First-principles data

Calculations on the N_i (q = 0) defect in Ba3Ir4In4 (I-42m) (33 atoms/cell) with BEEF-vdW yield a density of states N(E) averaged over approximately EF ± 0.4 eV of 0.650 states/eV per atom.

With r2SCAN+SOC, we obtain for the V_Ga (q = 0) defect (2-fold site) in BaCo2Ga9 (P6/mmm) (24 atoms/cell) a density of states N(E) averaged over approximately EF ± 0.4 eV of 0.406 states/eV per atom.

Calculations on the V_Ti (q = 0) defect (site 1 of 2) in Ti4InGeC2 (P-6m2) (32 atoms/cell) with r2SCAN+rVV10 (remark: doubtful: the average over energy may be far from the value at the Fermi level itself, and can even change the other way) yield a density of states N(E) averaged over approximately EF ± 0.4 eV of 0.389 states/eV per atom.

With OFR2, we obtain for the Pb_Ga defect (site 2 of 3) in Sr2PdZn3Ga4 (C222) (on 1 of 12 sublattice sites) a density of states N(E) averaged over approximately EF ± 0.4 eV of 0.416 states/eV per atom.